[r2SCAN meta-GGA] tetragonal Ga₇AuCa₂ (112) (space group P4mm): surface energy per unit area = 0.77 J/m²
[r2SCAN meta-GGA] monoclinic Au₄CdGe₂S₇ (001) (space group Cc): surface energy per unit area = 0.20 J/m²
[r2SCAN+rVV10] Cs3TeF (space group Pm-3m), (211) surface: surface energy per unit area = 0.34 J/m²
[r2SCAN meta-GGA] orthorhombic gadolinium indate (111) (space group Ibca): surface energy per unit area = 0.89 J/m²
[r2SCAN+rVV10] trigonal GaBiTeO₆ (10-10) (space group P-31c): surface energy per unit area = 1.10 J/m²
[r2SCAN meta-GGA] orthorhombic Fe₄Mn (001) (space group Fmmm): surface energy per unit area = 2.12 J/m²
[r2SCAN+rVV10] tetragonal Sn₄CaTe₅ (001) (space group I4/mmm): surface energy per unit area = 0.35 J/m²
[r2SCAN meta-GGA] orthorhombic Al₂Fe₃Mn (010) (space group Cmmm): surface energy per unit area = 1.78 J/m²
[r2SCAN meta-GGA] monoclinic tricalcium tellurate (001) (space group P2₁/c): surface energy per unit area = 1.28 J/m²
[r2SCAN meta-GGA] trigonal La₄SrSi₃O₁₃ (10-10) (space group P-3): surface energy per unit area = 1.43 J/m²
[r2SCAN meta-GGA] monoclinic V₈NH₂ (20-1) (space group C2/m): surface energy per unit area = 2.72 J/m²
[r2SCAN meta-GGA] CdZn7S8 (space group F-43m), (100) surface: surface energy per unit area = 0.72 J/m²
[r2SCAN+rVV10] orthorhombic Zn(NH₃)CO₃ (010) (space group Pna2₁): surface energy per unit area = 0.44 J/m²
[r2SCAN meta-GGA] orthorhombic Ti₂GeSi₃ (001) (space group C222₁): surface energy per unit area = 1.93 J/m²
[r2SCAN meta-GGA] AlB2-type scandium diboride (10-12): surface energy per unit area = 3.07 J/m²
[r2SCAN meta-GGA] tetragonal Hg₂SeS (210) (space group P-4m2): surface energy per unit area = 0.19 J/m²
[r2SCAN meta-GGA] orthorhombic ZnCu₃Ti (110) (space group Cmcm): surface energy per unit area = 1.79 J/m²
[r2SCAN meta-GGA] NaCu2O2 (space group Pnma), (001) surface: surface energy per unit area = 0.31 J/m²
[r2SCAN meta-GGA] tetragonal ZnPt₇Sr₂P₃ (114) (space group I-4m2): surface energy per unit area = 1.11 J/m²
[r2SCAN+rVV10] orthorhombic Hg₂MgSe₃ (132) (space group Imm2): surface energy per unit area = 0.41 J/m²
[r2SCAN meta-GGA] orthorhombic Zr₆Hf₃O (331) (space group Cmc2₁): surface energy per unit area = 1.86 J/m²
[r2SCAN meta-GGA] orthorhombic MgLiSbO₄ (101) (space group Imma): surface energy per unit area = 1.11 J/m²
[r2SCAN meta-GGA] hexagonal Lu₅Si₃C (0001) (space group P6₃/mcm): surface energy per unit area = 1.29 J/m²
[r2SCAN+rVV10] orthorhombic CuSbS (201) (space group Pnma): surface energy per unit area = 0.48 J/m²